DFT results

We ran r2SCAN on a neutral N interstitial in Th7Te12 (P-6) (38-atom cell, Te-rich) and found that its formation enthalpy is -2.88 eV.